Computed values

Compound; Symmetry; Case; Theory; Result
ScAlCO; P63mc, no. 186; -; r2SCAN; "lattice thermal conductivity along the most conductive direction at 300 K (BTE, r2SCAN) 27.71 W/mK; relative increase in r²SCAN κ_lat at T = 300 K on removing phonon-isotope scattering 0.1 %"
MgSnO3; R3c; -; r²SCAN, of the electrons alone, at long wavelengths; "linear birefringence 0.007; real part of the refractive index 1.935"
orthorhombic distrontium germanide; Pnma, no. 62; -; r2SCAN; E_form -0.65 eV/atom
YV3O9(1 1 1) surface; P21/m, no. 11; -; r2SCAN; valence band maximum below the vacuum level 8.12 eV
Ag3Ga(PO4)2; C2/m, no. 12; -; HSE06, on the structure from r²SCAN; high-frequency dielectric constant (HSE06) 3.48
Ce2Tc; I4/mmm, no. 139; -; r2SCAN; calculated bandgap energy 0.00 eV
CaNi2F6; P-31m, no. 162; -; r²SCAN+U; "phonon mean free path at 50% cumulative lattice thermal conductivity at 300 K (BTE, r2SCAN+U) 19.6 nm; four-phonon contribution to the total scattering rate of heat-carrying phonons at 300 K (BTE, r2SCAN+U) 7.8 %"
Mn3O4; I41/amd; temperature: 300; Boltzmann equation in PET-OMat, on a structure that the potential relaxed and DFT didn't; "average phonon linewidth-to-frequency ratio at 300 K from the Boltzmann transport equation with a machine-learned interatomic potential 1.54 %; relative weight of the Wigner coherence term in κ_lat at 300 K (BTE with an ML interatomic potential) 4.69 %; 4-phonon scattering normalised by total scattering for heat-transporting modes at 300 K (phonon Boltzmann equation, MLFF) 4.8 %; cutoff MFP giving half of the total lattice thermal conductivity at 300 K by the BTE with a machine-learned force field 48.0 nm"
Li2BiCo3O8(0001) surface; R-3m, no. 166; treated as non-magnetic; r²SCAN+U; γ_surf 1.18 J/m²
MgZn2S3; Cmc21, no. 36; -; AMSET without the carriers' screening of phonons (r²SCAN's bands fitted to HSE06's, with spin-orbit coupling); "μp at 600 K from AMSET 5 cm² V⁻¹ s⁻¹; AMSET-calculated p-type power factor maximized over carrier concentration at 600 K 10.2 μW/(cm K²); Seebeck coefficient calculated with AMSET at 600 K and a hole concentration of 10¹⁹ cm⁻³ 489 uV/K; dimensionless figure of merit at 600 K, optimized over hole concentration, for an assumed phonon thermal conductivity 0.41; second-best-axis μp at 600 K computed with AMSET 5 cm² V⁻¹ s⁻¹; inverse hole lifetime due to polar phonons in the impurity-free crystal at 600 K 255.1 per ps"
Mn2GeO6; P-31m, no. 162; -; r2SCAN; net magnetization 0.00 μB/atom
Cu3Nb7O19; P63/m; -; r²SCAN+rVV10; calculated bandgap energy 0.85 eV
Hf2ReZn; Fm-3m; -; r2SCAN; "G 69 GPa; tensile modulus 183 GPa"
Sc4BS3; Cmmm, no. 65; -; r2SCAN; calculated bandgap energy 0.00 eV
CuNi2SeO6; P1, no. 1; -; r²SCAN+U; "density ρ 6.01 g/cm³; energy above the convex hull of competing phases 90 meV/atom"
LaCo2Ge2(1 1 6) surface; I4/mmm, no. 139; -; r2SCAN; E_vac − EF 3.77 eV